First-principles data

rev-vdW-DF2 run on GeBiSbTe4 (R3m, No. 160), neutral Sb vacancy defect, 28-atom cell, chemical potentials of the pure elements finished: defect formation energy = 1.1 eV
PBEsol run on CdGa2SnO6 (P-3m1), neutral O vacancy (next to 3 Sn), 30-atom cell, from the pure elements finished: defect formation energy = 3.7 eV
TPSS run on cadmium mercury telluride CdHgTe2 (P1, No. 1), neutral Cu in an interstitial position, 24-atom cell, chemical potentials of the pure elements (remark: doubtful: it includes the strain energy of another functional's geometry) finished: defect formation energy = 0.9 eV
PBEsol run on otavite (cadmium carbonate) (R-3c, No. 167), neutral C vacancy defect, 30-atom cell, chemical potentials of the pure elements finished: defect formation energy = 6.5 eV
LDA run on hexagonal cesium magnesium chloride, neutral Cl vacancy defect, 30-atom cell, chemical potentials of the pure elements (remark: doubtful: it includes the strain energy of another functional's geometry) finished: defect formation energy = 5.2 eV
PBEsol run on GaAlPSb (Cm, No. 8), neutral P-on-Sb antisite, 36-atom supercell, -1.5% in-plane biaxial strain, (10-10)-oriented in the ordered crystal's frame, pure-element reservoirs finished: defect formation energy = -0.9 eV
PET-OMat-S (machine-learned potential) run on yttrium scandium indium nitride Y2Sc3InN6 (Cm, No. 8), neutral Y-on-Sc antisite (site 3 of 3), 24-atom cell, chemical potentials of the pure elements finished: defect formation energy = 0.3 eV
vdW-DF run on tantalum tungsten sulfide TaWS4 (P-6m2, No. 187), neutral S vacancy defect (next to 3 Ta), 24-atom cell, chemical potentials of the pure elements (remark: doubtful: it includes the strain energy of another functional's geometry) finished: defect formation energy = 2.7 eV